Computed values

NaBa3Ru2O9 [P-3m1], neutral Na interstitial (Na(i)), 30-atom supercell, elemental reference states / HSE06 (remark: doubtful: it includes the strain energy of another functional's geometry) / formation energy 0.28 eV
ZnTiF6 [Fm-3m], neutral Ti-on-Zn antisite, 32-atom cell / r2SCAN / mean outward shift of the defect site's first shell of neighbours -0.059 Å / largest shift of a host atom 0.059 Å
Cs2AuH5 [I4mm], (100) surface plane, 15.5 Å thin film / SevenNet-l3i5 (machine-learned potential) / surface energy 0.15 J/m2
Cs2PbF2Cl2 [I4/mmm] / PBEsol / mean electron effective mass 0.55 m_e